Simulation summary

Formula; Space group; Case; Method; Remark; Result
Ir; Fm-3m, no. 225; osmium diffusion by exchange with a vacancy, Ir-site substitutional–vacancy pair, vacancy also on the Ir site; RPBE on r²SCAN geometries; -; transition-state osmium magnetic moment 0.44 μ_B
SiO2 on the (0001) and (000-1) surfaces of 4H-SiC; -; "O atom (bonded to 3 Si at 1.89 to 1.92 Å; 0.3 Å from the defect's centre; 0.9 Å into the 4H-SiC from the interface at the Si face (0001) of 4H-SiC) at a C vacancy (charge +2; 1.3 Å into the 4H-SiC from the interface at the Si face (0001) of 4H-SiC) in a stack"; HSE06 ΔSCF; "atoms' shifts narrowly missed their lab check; one small model of the interface; atoms move off their sites"; O 1s core-level shift relative to the same atom in the defect-free structure 2.40 eV
Si-I; -; nearest-neighbor Zn_Si–F_i pair, net spin moment: 1 μB for charge 0, 0 μB for charge -1; HSE06 hybrid DFT; such barriers missed their lab check, and real ones can be far lower; "electron capture barrier from Marcus theory (initial charge state 0) 0.38 eV; non-radiative hole-capture barrier by Marcus theory, starting from charge state -1 0.10 eV"
MgO; Fm-3m, no. 225; nearest-neighbor Li_Mg–Vac_O pair, charge 0, spin 1/2, about C4v symmetry, nucleus: Li with 5 O at 1.98 to 2.16 Å, part of the defect, 4.46 Å from the atom with the most spin; DD-PBE0 on HSE06 geometries; -; "⁷Li isotropic hyperfine coupling constant 6.50 MHz; axial component b of the ⁷Li hyperfine tensor (A∥ = A_iso + 2b) 1.81 MHz; nuclear quadrupole coupling constant of lithium-7 -0.05 MHz; integrated spin magnetization in the atom's Voronoi volume 0.081 electrons"
extra Co atom at an interstitial site inside free-standing monolayer InSe; -; -; r²SCAN+rVV10 + SOC; such values missed their lab check; "(2+/+) charge transition level above the VBM -0.80 eV; (2+/+) charge transition level below the CBM 2.85 eV; (+2/+1) charge transition level relative to the vacuum level -7.04 eV; (+/0) charge transition level above the VBM 0.96 eV; (+/0) charge transition level below the CBM 1.09 eV; (+1/0) charge transition level relative to the vacuum level -5.28 eV"
Co; P6_3/mmc, no. 194; alternating A- and B-type close-packed steps on the (0001) surface, average of the two alternating single-layer steps on the unreconstructed stepped (0 1 -1 10) surface with 10.6 Å wide terraces; GGA-PBEsol; -; "decrease in step formation energy per step period upon structural relaxation 40 meV; broken-bond count per step-edge repeat length (terrace contribution subtracted, neighbour cut-off 2.92 Å) 2; unit cell length along the step edge 2.45 Å; height difference between adjacent terraces 1.98 Å"
In2O3(111) (bixbyite, hydroxylated, bridging OH: 3.4 nm⁻²); -; "C atom (in C12H33HfN4; bonded to 3 H and N; C-N 1.46 Å; one of 3 alike) of reacted Hf(NEtMe)4 (turned into C12H33HfN4 (with H from the slab, on O)), θ = 0.56 nm⁻²"; HSE06 ΔSCF on r²SCAN+rVV10 geometries; "not checked against measurements; other products may be lower"; core-level C 1s binding-energy shift relative to C bonded to 3 H and N in gaseous Hf(NEtMe)4, a mean over 4 such atoms -0.82 eV
the product complex of the gas-phase ligand exchange Ga(C2H5)3 + Ga(CH3)3 → Ga(C2H5)2(CH3) + Ga(C2H5)(CH3)2; -; singlet; ωB97X-D3(BJ); -; "Ga-C distance (shorter bond that the reaction breaks) 2.19 Å; Ga-C Mayer bond order (shorter bond that the reaction breaks) 0.52; Ga-C distance (longer bond that the reaction breaks) 3.69 Å; Ga-C Mayer bond order (longer bond that the reaction breaks) 0.00; Ga–C bond length (shorter bond formed by the reaction) 1.98 Å; Ga-C Mayer index, shorter of the reaction's new bonds 1.07"
unfunctionalized AlN(10-10); -; ordered monolayer of the thiol C12H10S (R-SH → RS* + H*, R = biphenyl-4-yl, H* on a surface anion), grafting density 4.32 molecules/nm², 2 per simulation cell; BEEF-vdW on rev-vdW-DF2 geometries; not checked against measurements; SAM formation energy per molecule vs the unfunctionalized surface and gas-phase precursor (negative if exothermic) -3.10 eV
heavily doped CdTe (F-43m) with 6.25% substitution of Te by Cl ([Cl] = 9.0×10²⁰ cm⁻³); -; periodically arranged neutral impurities, cell dimensions from r2SCAN+rVV10 for the undoped crystal, no spin-orbit interaction; LAK on r²SCAN geometries; the same calculation in HSE06 missed its lab check; theoretical change in Eg on adding as many electrons to the undoped host in jellium -0.008 eV
single extra Rh atom in B- and P-containing silicate glass (BPSG) with 3 B and 2 P per 14 Si; -; charge: +1, configurational average over supercells; PBEsol on r²SCAN geometries; "not checked against measurements; the glass is a bond-switching model"; energy barrier to migrate 10 Å from the most stable site 1.53 eV
Ga substituting for Hf near the a-HfO2/a-InGa3Zn2O8 interface; -; 1.9 Å into the amorphous HfO2 from interface 1, at a site bonded to 6 O, Fermi level at the VBM of amorphous InGa3Zn2O8, against α-Ga and hcp Hf; HSE06 hybrid DFT; "one site in one model; a hybrid's energy for a metal is a doubtful reference; not checked against measurements"; "ΔHf (q = 0) 6.95 eV; ΔHf (q = -1) 8.47 eV"
cubic Y2O3; -; Zn_Y, charge 0, spin 1/2, on the Y site with 6 O at a mean 2.28 Å, about C1 symmetry, nucleus: Y with 6 O at 2.23 to 2.37 Å, 2.37 Å from the atom with the most spin; DD-PBE0 on HSE06 geometries; a lower, rearranged state exists; integrated spin magnetization in the atom's Voronoi volume -0.006 electrons
a-Ga-Zn-O (cation ratio Ga:Zn = 1:1); -; "Ga atom (bonded to 4 O; 3.17 Å from the defect) at interstitial H (charge +1; as a hydroxyl; nearest metals Ga at 2.4 Å, Zn at 2.6 Å, Zn at 2.9 Å, Ga at 3.2 Å and Zn at 3.2 Å)"; HSE06 on r²SCAN geometries; "such values missed their lab check; a learned potential made the glass; includes a lasting rearrangement of the glass"; NQCC C_Q for Ga-71 -15.2 MHz
fragmentation of Rh(211)-bound BH2OC(CF3)(CHC(CF3)(O)) into BH2 and hexafluoroacetylacetonate (hfac) adsorbates; -; hfac: hexafluoroacetylacetonate; harmonic transition-state theory on rev-vdW-DF2; "this method missed its lab check on barriers; a lower, chelated state may have been missed"; "log10 of the forward rate coefficient in s⁻¹ at 200 °C -0.5; log10 of the forward rate coefficient in s⁻¹ at 300 °C 1.9; log10 of the forward rate coefficient in s⁻¹ at 400 °C 3.6"
a (111) superlattice of perovskite SrTiO3 and BaZrO3; -; 3 and 1 cation planes in turn, stress-free, space group R3, pseudocubic axes a ≤ b ≤ c; r²SCAN+rVV10; "this method missed its lab check; functionals disagree on how polar it is; the cell is polar, so this may be a frozen ferroelectric's response; omits the quantum motion that keeps real SrTiO3 non-polar"; "soft-mode share of the a-axis lattice permittivity 0.22; soft-mode fraction of the ionic dielectric constant along b 0.22; c-axis soft-mode contribution normalized to the c-axis ionic dielectric constant 0.22"